Calculated properties

When substitutional Au in Ge (at the measured lattice, charge 0, spin 1/2, about Cs symmetry, nucleus: Ge with 4 Ge at 2.45 Å, 4.0 Å from the atom with the most spin, mean of 2 alike) is calculated with DD-PBE0 on HSE06 geometries (remark: sensitive to the k-mesh; rough, as it's sensitive to the k-mesh; the isotropic part lacks core polarization), the isotropic ⁷³Ge hyperfine coupling a is -6.08 MHz and the axial ⁷³Ge hyperfine coupling b (A∥ = a + 2b) is -2.04 MHz.